DFT results

According to PBE, ordered CaW0.5Mo0.5O4 (C2) (+0.5% biaxial strain in the (010) plane) (remark: doubtful) has a CBM effective mass of 4.65 m0.